DD-RSH-CAM run on molybdenite (molybdenum(IV) sulfide) [P63/mmc], interstitial palladium atom (Pd_i) finished: nearest-neighbor Pd-S distance (charge state 0) = 2.21 Å